Simulation summary

Hg2NCl in P63/mmc; PET-OMat-S (machine-learned potential); mean atomic volume: 27.9 Å3/atom
ordered Sr0.5Ca0.5RhGe in P4mm; vdW-DF3-opt1; formation energy per atom: -0.76 eV/atom